First-principles data

crystal & space group & theory & CBM effective mass [m_e] \\
\hline
RbCsSb₂STe₃ & P1 & r2SCAN+D3(BJ)-ATM & 1.03 \\
scandium orthotantalate & I4₁/a & TASK & 1.68 \\